Simulation summary

silicon carbide (F-43m, no. 216), N_Si at the (111) intrinsic stacking fault, charge state +1 by PBEsol on rescaled r2SCAN geometries (VASP) (remark: not checked against measurements; uncertain by about 0.01 eV from the potential step across the fault) => segregation energy (on the site nearest the fault plane, negative if bound, from the side of the polar fault on which the guest's energy is lower) 0.135 eV, segregation energy (on the lowest site near the fault, negative if bound, from the side of the polar fault on which the guest's energy is lower) -0.004 eV